{"compound": "orthorhombic Zr2Zn3Al3 intermetallic", "space_group": "Pmmm, orthorhombic", "system": "biaxially strained by +1.5% in the (100) plane", "method": "GAM", "density of states within about 0.2 eV of the Fermi level [states/eV per atom]": 0.319, "energy relative to the unstrained cell [meV/atom]": 4.533, "mean in-plane stress, positive in tension [GPa]": 3.090}
{"compound": "tetragonal WAlCu intermetallic", "space_group": "I4mm, tetragonal", "method": "r2SCAN+rVV10", "density of states within about 0.2 eV of the Fermi level [states/eV per atom]": 0.368, "mean Fermi velocity [10⁵ m/s]": 5.456}
{"compound": "rhombohedral VNb3Mo3Al intermetallic", "space_group": "R3, rhombohedral", "method": "DFT-LDA", "density of states within about 0.2 eV of the Fermi level [states/eV per atom]": 0.715}
{"compound": "cubic Pt7Al intermetallic", "space_group": "Fm-3m, cubic", "system": "under uniaxial strain of +2% in the [111] direction", "method": "r²SCAN", "remark": "doubtful: the average over energy may be far from the value at the Fermi level itself, and can even change the other way", "density of states within about 0.2 eV of the Fermi level [states/eV per atom]": 1.020}